DFT results

According to r2SCAN+rVV10, C18H30Ag6N4O18S2 (P-1) has a shortest Ag–N distance of 2.15 angstrom and a shortest Ag–O distance of 2.15 angstrom.